Computed values

Within r2SCAN, Li6SrMg4Si2Te2Se2 (R-3m) is found to have a bulk modulus B0 of 40 GPa. Sr6Mn2TiGe3O18 (P-3m1) was studied in r2SCAN, where its bulk modulus B0 equals 192 GPa. Within r2SCAN+U+rVV10, Cu(HSO4)2 (P21/c) is found to have a bulk modulus B0 of 31 GPa. Within r2SCAN, NiRuP6 (C2/m) is found to have a bulk modulus B0 of 149 GPa. TaNb4S4 (I4/m) was studied in PBEsol, where its bulk modulus B0 equals 152 GPa. Within r2SCAN, Sc6CrO12 (R-3) is found to have a bulk modulus B0 of 179 GPa. YSc2O4 (Cmcm) was studied in r2SCAN, where its bulk modulus B0 equals 184 GPa. In2Ti8N9 (R-3m) was studied in r2SCAN, where its bulk modulus B0 equals 185 GPa. Within PBEsol, Re2BC (P-3m1) is found to have a bulk modulus B0 of 408 GPa. Sc3ON2 (C2/m) was studied in r2SCAN, where its bulk modulus B0 equals 206 GPa. Within r2SCAN, WNi5Cu3 (Pmm2) is found to have a bulk modulus B0 of 219 GPa. CsCaAu2As2 (P-3m1) was studied in r2SCAN, where its bulk modulus B0 equals 49 GPa. In6Al29P36H3 (P3m1) was studied in r2SCAN, where its bulk modulus B0 equals 82 GPa. Within r2SCAN, Ta2O5 (C2/m) is found to have a bulk modulus B0 of 215 GPa. Within r2SCAN+U, NiSbAsO4 (Pbam) is found to have a bulk modulus B0 of 63 GPa. KV2O5 (Pmmn) was studied in PBEsol, where its bulk modulus B0 equals 44 GPa. MgZnSn2As4 (I-4) was studied in r2SCAN, where its bulk modulus B0 equals 57 GPa. Within r2SCAN, TiTa2O3 (P4/mmm) is found to have a bulk modulus B0 of 266 GPa. Within r2SCAN, Sr3SbI3 (I4132) is found to have a bulk modulus B0 of 16 GPa. CuSeO4 (P-1) was studied in r2SCAN, where its bulk modulus B0 equals 37 GPa. Within PBEsol, Mg3Pt6HgGa2 (I4/mmm) is found to have a bulk modulus B0 of 165 GPa. Rh2AlGe (P4/mmm) was studied in r2SCAN, where its bulk modulus B0 equals 204 GPa. Within r2SCAN, Zr2SnO2 (I4/mmm) is found to have a bulk modulus B0 of 141 GPa. BaLaWReN6 (R3) was studied in r2SCAN, where its bulk modulus B0 equals 131 GPa. Within r2SCAN+rVV10, Ta2MoN5 (Cmcm) is found to have a bulk modulus B0 of 254 GPa. Co2Zn (I4/mmm) was studied in r2SCAN, where its bulk modulus B0 equals 165 GPa. Within r2SCAN+U, La3Fe2CrO9 (I212121) is found to have a bulk modulus B0 of 182 GPa. Within r2SCAN, Li2YAu4 (I4/mmm) is found to have a bulk modulus B0 of 92 GPa. Cu3Sc2InO6 (P63/mcm) was studied in r2SCAN, where its bulk modulus B0 equals 145 GPa. NaC (Immm) was studied in r2SCAN+rVV10, where its bulk modulus B0 equals 36 GPa. Li2LaAlTe4 (I-42m) was studied in r2SCAN+rVV10, where its bulk modulus B0 equals 38 GPa. In experiments on CO2 (I, Pa-3), the bulk modulus is 6 GPa (high-pressure phase, zero-pressure value). Within r2SCAN+rVV10, CO2 (Cmce) is found to have a bulk modulus B0 of 11 GPa.